Calculated properties

crystal, space group, case, functional, remark, result
FeB-type manganese monoboride, -, magnetic ordering: ferromagnetic, GGA-PBE, -, density of states within about 0.2 eV of the Fermi level 0.470 states/eV per atom; spin polarisation near the Fermi level 26.72 %; largest spin moment on one atom 1.847 μB
monoclinic ZrS₂ (zirconium disulphide), "P2₁/c, monoclinic", -0.75% uniaxial strain parallel to [001], GFN1-xTB (tight binding), doubtful, electron effective mass 3.06 m_e